DFT results

Crystal & Symmetry & Case & Method & Remark & E_form [eV] \\
\hline
Sn2SiGeO8 & Immm & neutral O vacancy (next to 1 Ge and 2 Sn), 24-atom cell, from the pure elements & DFT-LDA & doubtful: it includes the strain energy of another functional's geometry & 4.18 \\
BiSb₃SeTe₅ & Cm, monoclinic & neutral Se-on-Te antisite defect (site 2 of 5), 30-atom simulation cell, with respect to the elemental phases & PBE+D3(BJ) & - & -0.16 \\
Ru₂YSi₂ & I4/mmm, tetragonal & neutral vacancy on the Y sublattice, 25-atom simulation cell, with respect to the elemental phases & rSCAN & doubtful: it includes the strain energy of another functional's geometry & 5.11 \\
Si₂CGe & P3m1, trigonal & neutral Ge-on-Si antisite defect (3-fold site), 36-atom simulation cell, with respect to the elemental phases & DFT (PBE) & - & 0.10 \\
CuZrTa & I4mm, tetragonal & neutral Zr-on-Cu antisite defect, 27-atom simulation cell, with respect to the elemental phases & PET-OMat-S (machine-learned potential) & - & 1.13 \\
LiSbS₃ & R3c, rhombohedral & neutral S interstitial, 30-atom simulation cell, with respect to the elemental phases & DFT-LDA & doubtful: it includes the strain energy of another functional's geometry & -0.42 \\
rock salt GaN & - & neutral O at an interstitial site, Ga-rich environment, 32 atoms per supercell & DFT (PBEsol) & doubtful: it includes the strain energy of another functional's geometry & 0.69 \\
MoSeS & P-3m1, trigonal & neutral S interstitial, 36-atom simulation cell, with respect to the elemental phases & DFT-LDA & doubtful: it includes the strain energy of another functional's geometry & 0.64 \\
zinc-blende InSb & F-43m & neutral Sb vacancy, 32-atom cell, Sb-rich & DFT (PBEsol) & doubtful: it includes the strain energy of another functional's geometry & 1.80 \\
TaK₃O₈ & I-42m, tetragonal & neutral vacancy on the O sublattice (5-fold site), 24-atom simulation cell, with respect to the elemental phases & SCAN & doubtful: it includes the strain energy of another functional's geometry & -0.03 \\
SnInAg₆ & P4/mmm, tetragonal & neutral vacancy on the In sublattice, 32-atom simulation cell, with respect to the elemental phases & DFT (PBEsol) & doubtful & 1.15 \\
W₂TaC₃ & P-6m2, hexagonal & neutral vacancy on the C sublattice (next to 6 W), 24-atom simulation cell, with respect to the elemental phases & DFT (r2SCAN) & - & 2.15 \\
MgH₄O₂Cl₂ & C2/m, monoclinic & neutral Li at an interstitial site, 36-atom simulation cell, with respect to the elemental phases & PBE+D2 & doubtful: it includes the strain energy of another functional's geometry & 0.97 \\
CsOs2O6 & Fd-3m & neutral Cs interstitial, 36-atom cell, from the pure elements & DFT (PBEsol) & - & 0.07 \\
Ti₂ZrHfO₈ & P2, monoclinic & neutral vacancy on the O sublattice (site 1 of 4), 24-atom simulation cell, with respect to the elemental phases & rSCAN & doubtful: it includes the strain energy of another functional's geometry & 6.30 \\
Ba₂OI₂ & Ibam, orthorhombic & neutral Li at an interstitial site, 30-atom simulation cell, with respect to the elemental phases & MACE-MPA-0 (machine-learned potential) & - & 0.92 \\